DFT results

a Si dangling bond (backed by three C) near the interface of SiO2 on 4H-SiC(11-20) (0.8 Å into the 4H-SiC from interface 1, total charge 0, reaction: Si-H + H2O → Si-OH + H2) was studied in r2SCAN + transition-state theory with a kT/h prefactor (remark: one path at one site in one model; more than one step, with one saddle converged; the reactants have a lower arrangement; not checked against measurements), where its order of magnitude, log10(k/s⁻¹), of the forward rate with zero-point vibrational energy correction at 125 °C equals -5.5 and its order of magnitude, log10(k/s⁻¹), of the forward rate with zero-point vibrational energy correction at 400 °C equals 2.2.
Within RPBE + transition-state theory with a kT/h prefactor, a Si dangling bond (backed by one Ge, one O and one Si) near the interface of SiO2 on Si0.5Ge0.5(001) strained to Si (0.7 Å into the Si0.5Ge0.5 from interface 2, total charge 0, reaction: Si-H + HF → Si-F + H2) (remark: one path at one site in one model; not checked against measurements) is found to have an order of magnitude, log10(k/s⁻¹), of the forward rate with zero-point vibrational energy correction at 125 °C of -0.4 and an order of magnitude, log10(k/s⁻¹), of the forward rate with zero-point vibrational energy correction at 400 °C of 5.3.
a Si dangling bond (backed by two O and one Si) near the interface of SiO2 on Si(110) (1.4 Å into the amorphous SiO2 from interface 1, total charge 0, reaction: Si-Cl + H2O → Si-OH + HCl) was studied in r2SCAN+rVV10 + transition-state theory with a kT/h prefactor (remark: one path at one site in one model; a higher saddle may be missing; not checked against measurements), where its order of magnitude, log10(k/s⁻¹), of the forward rate with zero-point vibrational energy correction at 125 °C equals -0.8, its order of magnitude, log10(k/s⁻¹), of the forward rate with zero-point vibrational energy correction at 400 °C equals 5.1, its log10 of the ZPE-corrected reverse rate constant in s⁻¹ at 125 °C equals -2.4 and its log10 of the ZPE-corrected reverse rate constant in s⁻¹ at 400 °C equals 4.1.
Within HSE06 + transition-state theory with a kT/h prefactor, the nitrogen dangling bond with two Ga and one Al back-bond neighbors near the interface between Al2O3 and Al0.25Ga0.75N(0001) (1.1 Å into the Al0.25Ga0.75N from interface 2, the N face, (000-1), of Al0.25Ga0.75N against Al2O3, total charge 0, reaction: N-H → bare N + H on a nearby anion) (remark: one path at one site in one model; not checked against measurements) is found to have an order of magnitude, log10(k/s⁻¹), of the forward rate with zero-point vibrational energy correction at 125 °C of -12.5 and an order of magnitude, log10(k/s⁻¹), of the forward rate with zero-point vibrational energy correction at 400 °C of -1.9.
a regular Hf-O bond near the interface of orthorhombic HfO2(100) on amorphous SiO2 (0.6 Å into the orthorhombic HfO2 from interface 1, total charge 0, reaction: Hf-O + H2 → Hf-H + H-O) was studied in r2SCAN+rVV10 + transition-state theory with a kT/h prefactor (remark: one path at one site in one model; not checked against measurements), where its order of magnitude, log10(k/s⁻¹), of the forward rate with zero-point vibrational energy correction at 125 °C equals -9.6, its order of magnitude, log10(k/s⁻¹), of the forward rate with zero-point vibrational energy correction at 400 °C equals -0.2, its log10 of the ZPE-corrected reverse rate constant in s⁻¹ at 125 °C equals 4.0 and its log10 of the ZPE-corrected reverse rate constant in s⁻¹ at 400 °C equals 7.9.
Within HSE06 + transition-state theory with a kT/h prefactor, Si dangling bond (Ge, O, Si back bonds) near the interface in HfO2/SiO2/Si0.5Ge0.5(001) strained to match Si (0.7 Å into the Si0.5Ge0.5 from interface 1, the upper (001) face of Si0.5Ge0.5 against SiO2, total charge +1, reaction: Si-H + H in a bond of the channel → bare Si + H2) (remark: one path at one site in one model; this method missed its lab check) is found to have an order of magnitude, log10(k/s⁻¹), of the forward rate with zero-point vibrational energy correction at 125 °C of 3.7, an order of magnitude, log10(k/s⁻¹), of the forward rate with zero-point vibrational energy correction at 400 °C of 7.7, a log10 of the ZPE-corrected reverse rate constant in s⁻¹ at 125 °C of 3.7 and a log10 of the ZPE-corrected reverse rate constant in s⁻¹ at 400 °C of 7.7.
an undercoordinated Si atom (two bonds to O, one to Si, one dangling) near the boundary between SiO2 and the (110) surface of Si0.75Ge0.25 strained to a Si substrate (1.4 Å into the amorphous SiO2 from interface 1, total charge 0, reaction: Si-H + HCl → Si-Cl + H2) was studied in r2SCAN+rVV10 + transition-state theory with a kT/h prefactor (remark: one path at one site in one model; not checked against measurements), where its order of magnitude, log10(k/s⁻¹), of the forward rate with zero-point vibrational energy correction at 125 °C equals -2.3 and its order of magnitude, log10(k/s⁻¹), of the forward rate with zero-point vibrational energy correction at 400 °C equals 4.1.
Within r2SCAN + transition-state theory with a kT/h prefactor, a pristine Ga-O bond near the interface of non-crystalline SiO2 on β-Ga2O3(-201) (0.0 Å into the β-Ga2O3 from interface 1, total charge 0, reaction: Ga-O + NH3 → Ga-NH2 + H-O) (remark: one path at one site in one model; not checked against measurements) is found to have an order of magnitude, log10(k/s⁻¹), of the forward rate with zero-point vibrational energy correction at 125 °C of 4.1, an order of magnitude, log10(k/s⁻¹), of the forward rate with zero-point vibrational energy correction at 400 °C of 7.9, a log10 of the ZPE-corrected reverse rate constant in s⁻¹ at 125 °C of 8.8 and a log10 of the ZPE-corrected reverse rate constant in s⁻¹ at 400 °C of 10.7.
Within r2SCAN + transition-state theory with a kT/h prefactor, an O vacancy near the interface of HfSiO4 on Si(001) (0.9 Å into the amorphous HfSiO4 from interface 1, the upper (001) face of Si against HfSiO4, total charge +1, reaction: among the atoms of Si-H-Si, a step that breaks Si-H and forms Si-Si, O-Hf and O-H) (remark: one path at one site in one model; a more direct path may be much lower; not checked against measurements) is found to have an order of magnitude, log10(k/s⁻¹), of the forward rate with zero-point vibrational energy correction at 125 °C of -3.5, an order of magnitude, log10(k/s⁻¹), of the forward rate with zero-point vibrational energy correction at 400 °C of 3.4, a log10 of the ZPE-corrected reverse rate constant in s⁻¹ at 125 °C of -3.8 and a log10 of the ZPE-corrected reverse rate constant in s⁻¹ at 400 °C of 3.3.
a dangling-bond center P2O≡In• near the interface between Al2O3 and an In-terminated InP(001) substrate (0.5 Å into the InP from interface 1, the upper cation-terminated (001) face of InP against Al2O3, total charge 0, reaction: In-H → bare In + H in a nearby bond) was studied in HISS + transition-state theory with a kT/h prefactor (remark: one path at one site in one model; the bonds that change differ from those named; not checked against measurements), where its order of magnitude, log10(k/s⁻¹), of the forward rate with zero-point vibrational energy correction at 125 °C equals -6.8, its order of magnitude, log10(k/s⁻¹), of the forward rate with zero-point vibrational energy correction at 400 °C equals 1.5, its log10 of the ZPE-corrected reverse rate constant in s⁻¹ at 125 °C equals 5.2 and its log10 of the ZPE-corrected reverse rate constant in s⁻¹ at 400 °C equals 8.6.
an intact O site in the near-interface region of HfO2 on Si(001) (0.0 Å into the Si from interface 1, the upper (001) face of Si against HfO2, total charge +1, reaction: H in a bond of the channel → H on the interface's O) was studied in HISS + transition-state theory with a kT/h prefactor (remark: one path at one site in one model; an end point may not be fully relaxed; the path dips below its start; not checked against measurements), where its order of magnitude, log10(k/s⁻¹), of the forward rate with zero-point vibrational energy correction at 125 °C equals -9.4 and its order of magnitude, log10(k/s⁻¹), of the forward rate with zero-point vibrational energy correction at 400 °C equals -0.1.
Within r2SCAN + transition-state theory with a kT/h prefactor, a regular O atom near the interface of Al2O3 on cation-terminated In0.5Ga0.5As(001) (0.8 Å into the amorphous Al2O3 from interface 2, the lower cation-terminated (001) face of In0.5Ga0.5As against Al2O3, total charge +1, reaction: H in a bond of the channel → H on the interface's O) (remark: one path at one site in one model; the bonds that change differ from those named; not checked against measurements) is found to have an order of magnitude, log10(k/s⁻¹), of the forward rate with zero-point vibrational energy correction at 125 °C of 2.4 and an order of magnitude, log10(k/s⁻¹), of the forward rate with zero-point vibrational energy correction at 400 °C of 6.9.
Si dangling bond (Ge, O, Si back bonds) near the interface in HfO2/SiO2/Si0.75Ge0.25(001) strained to match Si (0.6 Å into the Si0.75Ge0.25 from interface 1, the upper (001) face of Si0.75Ge0.25 against SiO2, total charge 0, reaction: Si-H + H2S → Si-SH + H2) was studied in r2SCAN+rVV10 + transition-state theory with a kT/h prefactor (remark: one path at one site in one model; an end point may not be fully relaxed; the reactants have a lower arrangement; not checked against measurements), where its order of magnitude, log10(k/s⁻¹), of the forward rate with zero-point vibrational energy correction at 125 °C equals -30.2 and its order of magnitude, log10(k/s⁻¹), of the forward rate with zero-point vibrational energy correction at 400 °C equals -12.3.
a Ge dangling bond with two Ge and one Si back-bond near the SiO2/Si0.25Ge0.75(001) interface, the Si0.25Ge0.75 relaxed (0.5 Å into the Si0.25Ge0.75 from interface 2, total charge 0, reaction: Ge• + HF → Ge-F + H) was studied in HISS + transition-state theory with a kT/h prefactor (remark: one path at one site in one model; a route with other bond changes is lower; not checked against measurements), where its order of magnitude, log10(k/s⁻¹), of the forward rate with zero-point vibrational energy correction at 125 °C equals -10.8, its order of magnitude, log10(k/s⁻¹), of the forward rate with zero-point vibrational energy correction at 400 °C equals -0.9, its log10 of the ZPE-corrected reverse rate constant in s⁻¹ at 125 °C equals 4.2 and its log10 of the ZPE-corrected reverse rate constant in s⁻¹ at 400 °C equals 8.0.
a silicon dangling bond back-bonded to three carbon atoms near the interface of Al2O3 with the (0001) face of 4H-SiC (0.8 Å into the 4H-SiC from interface 1, the Si face, (0001), of 4H-SiC against Al2O3, total charge 0, reaction: Si-H → H in one of that atom's back bonds) was studied in r2SCAN + transition-state theory with a kT/h prefactor (remark: one path at one site in one model; the same calculation in HSE06 missed its lab check), where its order of magnitude, log10(k/s⁻¹), of the forward rate with zero-point vibrational energy correction at 125 °C equals -28.4 and its order of magnitude, log10(k/s⁻¹), of the forward rate with zero-point vibrational energy correction at 400 °C equals -11.3.
Within r2SCAN + transition-state theory with a kT/h prefactor, an O vacancy near the interface of SiO2 on the polar faces of GaN (6.1 Å into the amorphous SiO2 from interface 1, the Ga face, (0001), of GaN against SiO2, total charge 0, reaction: Si-Si + HF → Si-F + H-Si) (remark: one path at one site in one model; may include a change elsewhere in the stack; not checked against measurements) is found to have an order of magnitude, log10(k/s⁻¹), of the forward rate with zero-point vibrational energy correction at 125 °C of 1.1, an order of magnitude, log10(k/s⁻¹), of the forward rate with zero-point vibrational energy correction at 400 °C of 6.2, a log10 of the ZPE-corrected reverse rate constant in s⁻¹ at 125 °C of -36.3 and a log10 of the ZPE-corrected reverse rate constant in s⁻¹ at 400 °C of -16.0.